1. ordered In0.5Ga0.5Te0.25Se0.75, nanosheet: DFT (PBE) (remark: doubtful) IP 5.5 eV
2. tetragonal Sr2MgWO6 (strontium magnesium tungsten oxide) (I4/m, No. 87), (100) face, 8.2 Å film: DFT-LDA IP 5.7 eV
3. trigonal SnPb2S2Te (P3m1, No. 156), (11-20) face, 6.5 Å film: DFT (PBEsol) IP 4.3 eV
4. trigonal ordered MgS0.5Se0.25Te0.25 (P3m1, No. 156), (11-20) face, 4.2 Å film: HSE06 hybrid DFT IP 6.8 eV